| Compound | Space group | System | Method | Result |
|---|---|---|---|---|
| cubic hafnium(IV) nitride | I-43d | Pd(Hf), on 1 of 12 sublattice sites | PBEsol+DMFT | largest long-lived d-shell local moment in the paramagnetic state 0.133 Bohr magnetons; largest equal-time local magnetic moment of any d shell 0.959 Bohr magnetons |
| (0001) C40 titanium disilicide surface | - | t_film = 4.4 Å | PBEsol+DMFT | largest long-lived d-shell local moment in the paramagnetic state 0.171 Bohr magnetons; largest equal-time local magnetic moment of any d shell 1.646 Bohr magnetons; m*/m_band 1.113 |